DFT results

second transition state in the aqueous cleavage of the Si-O bond of Si(C3H7)(OH)2-OSiH3 (a cluster model of a low-k film or a silane's monolayer) by HF with H3O⁺, 3 further explicit waters, etchant at 1 mol/L, its parts already together, associative path; at this point: 2 H transfers by B3LYP-D4/C-PCM => Si–O(leaving group) distance 1.871 Å, magnitude of the imaginary wavenumber 554 cm^-1
fourth transition state in the aqueous cleavage of the Si-O bond of SiF3-OAs(OH)2 (a cluster model of arsenic-doped oxide) by HF, 3 further explicit waters, etchant at 1 mol/L, associative path; at this point: H transfer by B3LYP-D4/C-PCM => Si–O(leaving group) distance 1.973 Å, magnitude of the imaginary wavenumber 449 cm^-1
the first transition state in the aqueous cleavage of the Si-O bond of Si(OSiH3)F2-OSiH3 (a cluster model of SiO2) by OH⁻ with N(CH3)4⁺, 3 further explicit waters, etchant at 1 mol/L, its parts already together, associative path; at this point: Si-O forms and H transfer by B3LYP-D4/C-PCM => Si–O(leaving group) distance 1.612 Å, magnitude of the imaginary wavenumber 176 cm^-1, interatomic distance r(Si-O) for the developing bond 2.353 Å, angle of the bond being formed to the leaving-group bond 82 deg
first intermediate of Si–O bond scission in Si(OH)F2-OSiH3 (SiO2 cluster model) by H2SO4 in water, 3 further explicit waters, etchant at 1 mol/L, its parts already together, associative path; at this point: adduct by B3LYP-D4/C-PCM => Si–O(leaving group) distance 1.633 Å
the intermediate in the aqueous cleavage of the Si-O bond of Si(OSiH3)2(OCH3)-OSiH3 (a cluster model of SiO2) by OH⁻, 3 further explicit waters, etchant at 1 mol/L, associative path; at this point: adduct by B3LYP-D4/C-PCM => Si–O(leaving group) distance 1.757 Å
second transition state in the aqueous cleavage of the Si-O bond of Si(OH)2-O in the ring Si(OH)2O(SiH2O) (a cluster model of strained SiO2) by F⁻, 3 further explicit waters, etchant at 1 mol/L, associative path; at this point: Si-O breaks by B3LYP-D4/C-PCM => Si–O(leaving group) distance 2.180 Å, magnitude of the imaginary wavenumber 157 cm^-1
first intermediate in the aqueous cleavage of the Si-O bond of Si(OH)3-OSiH3 (a cluster model of SiO2) by water (helped by H3PO4), 3 further explicit waters, etchant at 1 mol/L, associative path; at this point: adduct by B3LYP-D4/C-PCM => Si–O(leaving group) distance 1.709 Å
aqueous Si(OH)-O at a corner of the cube Si8O12, whose other corners bear H, pre-attack state, target bond denoted by the dash by B3LYP-D4/C-PCM => Si–O(leaving group) distance 1.622 Å